Simulation summary

crystal  space group  method  total magnetic moment per atom [Bohr magnetons per atom]
hexagonal CsZnSb  P6₃/mmc  DFT-r2SCAN  0.00